Calculated properties

B-type Sc2O3 (C2/m), Ru substituting for Sc (site 2 of 3), 1 in 12 by HSE -> calculated widest band gap in the vicinity of the Fermi level 2.841 eV, calculated energy separation between the highest filled and lowest empty states 2.841 eV, total magnetization of the cell 1 μB, largest local magnetic moment (spin contribution) 0.740 μB; vs observed: undoped Sc2O3 (cubic, Ia-3): band gap = 6.0 eV
ordered Hf0.25Zr0.75SSe (P1) by LDA -> calculated widest band gap in the vicinity of the Fermi level 0.419 eV, calculated energy separation between the highest filled and lowest empty states 0.419 eV
Pb7Se3Te4 (P1), neutral missing Te atom (v_Te) (site 3 of 4), 42-atom supercell by HSE -> calculated widest band gap in the vicinity of the Fermi level 0.794 eV, calculated energy separation between the highest filled and lowest empty states 0.794 eV
BeGeSb2 (I-42d) by r²SCAN -> calculated widest band gap in the vicinity of the Fermi level 0.223 eV, calculated energy separation between the highest filled and lowest empty states 0.223 eV
InGaAl2N4 (P-42c), Ge substituting for In, 1 in 4 by LDA -> calculated widest band gap in the vicinity of the Fermi level 2.088 eV, calculated energy separation between the highest filled and lowest empty states 0.000 eV
SiS2 (P21/c) by HSE06+D3(BJ) -> calculated widest band gap in the vicinity of the Fermi level 3.920 eV, calculated energy separation between the highest filled and lowest empty states 3.920 eV
TiRuO3 (P2_1/m) by LDA+U -> calculated widest band gap in the vicinity of the Fermi level 0.860 eV, calculated energy separation between the highest filled and lowest empty states 0.860 eV
RbK2TlCl4 (P2/m), Se substituting for Cl (next to 3 K, 1 Rb and 2 Tl), 1 in 16 by HSE -> calculated widest band gap in the vicinity of the Fermi level 3.066 eV, calculated energy separation between the highest filled and lowest empty states 1.083 eV, total magnetization of the cell 1 μB, largest local magnetic moment (spin contribution) 0.598 μB